Compound; Symmetry; Functional; Result
Na4Ce3PaSe8; R-3m, no. 166; r2SCAN+rVV10; "Ce 5d partial density of states at the Fermi level per eV per Ce atom 0.47; Ce 4f partial density of states at the Fermi level per eV per Ce atom 0.97; Pa 6d partial density of states at the Fermi level per eV per Pa atom 0.52; Pa 5f partial density of states at the Fermi level per eV per Pa atom 2.13; Se 4p partial density of states at the Fermi level per eV per Se atom 0.033"
FeRhAl2; P4/mmm, no. 123; r2SCAN; "Fe 3d partial density of states at the Fermi level per eV per Fe atom 0.92; Rh 4d partial density of states at the Fermi level per eV per Rh atom 0.17; Al 3p partial density of states at the Fermi level per eV per Al atom 0.17"
Y2AgC; P21/m; r2SCAN; "Y 4d partial density of states at the Fermi level per eV per Y atom 0.67; Ag 4d partial density of states at the Fermi level per eV per Ag atom 0.037; C 2p partial density of states at the Fermi level per eV per C atom 0.13"
HoZnSn2; P4/nmm, no. 129; r2SCAN; "Ho 5d partial density of states at the Fermi level per eV per Ho atom 0.61; Zn 3d partial density of states at the Fermi level per eV per Zn atom 0.010; Sn 5s partial density of states at the Fermi level per eV per Sn atom 0.041; Sn 5p partial density of states at the Fermi level per eV per Sn atom 0.34"
Ca3Pt2As4; C2/m; r2SCAN; "Ca 3d partial density of states at the Fermi level per eV per Ca atom 0.20; Pt 5d partial density of states at the Fermi level per eV per Pt atom 0.32; As 4s partial density of states at the Fermi level per eV per As atom 0.016; As 4p partial density of states at the Fermi level per eV per As atom 0.37"
CsCl-type SmRh; -; r2SCAN; "Sm 5d partial density of states at the Fermi level per eV per Sm atom 0.35; Rh 4d partial density of states at the Fermi level per eV per Rh atom 0.64"
TiV6Mn2; C2/m; r2SCAN; "Ti 3d partial density of states at the Fermi level per eV per Ti atom 0.60; V 3d partial density of states at the Fermi level per eV per V atom 0.92; Mn 3d partial density of states at the Fermi level per eV per Mn atom 0.42"
Sc5Mg2Ni2Au; P4/mbm, no. 127; r2SCAN; "Sc 3d partial density of states at the Fermi level per eV per Sc atom 0.80; Ni 3d partial density of states at the Fermi level per eV per Ni atom 0.12; Au 5d partial density of states at the Fermi level per eV per Au atom 0.046"
NbPd5Zn4; P4/mmm, no. 123; r2SCAN; "Nb 4d partial density of states at the Fermi level per eV per Nb atom 1.22; Pd 4d partial density of states at the Fermi level per eV per Pd atom 0.18; Zn 3d partial density of states at the Fermi level per eV per Zn atom 0.007"
Ag5Au3; Cmmm, no. 65; r2SCAN; "Ag 4d partial density of states at the Fermi level per eV per Ag atom 0.039; Au 5d partial density of states at the Fermi level per eV per Au atom 0.066"
Ba2NiRhZn6; R-3m, no. 166; r2SCAN; "Ba 5d partial density of states at the Fermi level per eV per Ba atom 0.86; Ni 3d partial density of states at the Fermi level per eV per Ni atom 0.40; Rh 4d partial density of states at the Fermi level per eV per Rh atom 0.35; Zn 3d partial density of states at the Fermi level per eV per Zn atom 0.009"
La3YO; Pm-3m; r2SCAN+rVV10; "La 5d partial density of states at the Fermi level per eV per La atom 0.73; La 4f partial density of states at the Fermi level per eV per La atom 0.078; Y 4d partial density of states at the Fermi level per eV per Y atom 0.82; O 2p partial density of states at the Fermi level per eV per O atom 0.023"
Y4GeAs2S; P2/m; r2SCAN; "Y 4d partial density of states at the Fermi level per eV per Y atom 0.13; Ge 4s partial density of states at the Fermi level per eV per Ge atom 0.001; Ge 4p partial density of states at the Fermi level per eV per Ge atom 0.23; As 4s partial density of states at the Fermi level per eV per As atom 0.001; As 4p partial density of states at the Fermi level per eV per As atom 0.070; S 3p partial density of states at the Fermi level per eV per S atom 0.017"
LaPtZn; Pnma; r2SCAN; "La 5d partial density of states at the Fermi level per eV per La atom 1.08; La 4f partial density of states at the Fermi level per eV per La atom 0.12; Pt 5d partial density of states at the Fermi level per eV per Pt atom 0.16; Zn 3d partial density of states at the Fermi level per eV per Zn atom 0.008"
TaCoZn; Cmcm; r2SCAN; "Ta 5d partial density of states at the Fermi level per eV per Ta atom 0.72; Co 3d partial density of states at the Fermi level per eV per Co atom 0.63; Zn 3d partial density of states at the Fermi level per eV per Zn atom 0.015"
NiIr2; Cmcm; r2SCAN; "Ni 3d partial density of states at the Fermi level per eV per Ni atom 1.04; Ir 5d partial density of states at the Fermi level per eV per Ir atom 1.10"
Ti5Si2As2; Cmce, no. 64; r2SCAN; "Ti 3d partial density of states at the Fermi level per eV per Ti atom 0.53; Si 3p partial density of states at the Fermi level per eV per Si atom 0.046; As 4s partial density of states at the Fermi level per eV per As atom 0.002; As 4p partial density of states at the Fermi level per eV per As atom 0.046"
Ba2MnPt4Ga3; P-4m2, no. 115; r2SCAN; "Ba 5d partial density of states at the Fermi level per eV per Ba atom 0.40; Mn 3d partial density of states at the Fermi level per eV per Mn atom 0.21; Pt 5d partial density of states at the Fermi level per eV per Pt atom 0.27; Ga 4s partial density of states at the Fermi level per eV per Ga atom 0.081; Ga 4p partial density of states at the Fermi level per eV per Ga atom 0.47"
ZrMn2C2; P-3m1, no. 164; r2SCAN; "Zr 4d partial density of states at the Fermi level per eV per Zr atom 0.27; Mn 3d partial density of states at the Fermi level per eV per Mn atom 0.62; C 2p partial density of states at the Fermi level per eV per C atom 0.12"
B2 TiCo; Pm-3m; r2SCAN; "Ti 3d partial density of states at the Fermi level per eV per Ti atom 0.78; Co 3d partial density of states at the Fermi level per eV per Co atom 0.19"
CaAgSb; P63/mmc, no. 194; r2SCAN+rVV10; "Ca 3d partial density of states at the Fermi level per eV per Ca atom 0.030; Ag 4d partial density of states at the Fermi level per eV per Ag atom 0.004; Sb 5s partial density of states at the Fermi level per eV per Sb atom 0.002; Sb 5p partial density of states at the Fermi level per eV per Sb atom 0.009"
CaFeZr2N4; Cmcm, no. 63; r2SCAN; "Ca 3d partial density of states at the Fermi level per eV per Ca atom 0.064; Fe 3d partial density of states at the Fermi level per eV per Fe atom 0.83; Zr 4d partial density of states at the Fermi level per eV per Zr atom 0.40; N 2p partial density of states at the Fermi level per eV per N atom 0.11"
NiSi3P2; P1, no. 1; r2SCAN; "Ni 3d partial density of states at the Fermi level per eV per Ni atom 0.035; Si 3p partial density of states at the Fermi level per eV per Si atom 0.022; P 3p partial density of states at the Fermi level per eV per P atom 0.025"
CaIr; P63/mmc, no. 194; r2SCAN; "Ca 3d partial density of states at the Fermi level per eV per Ca atom 0.093; Ir 5d partial density of states at the Fermi level per eV per Ir atom 0.29"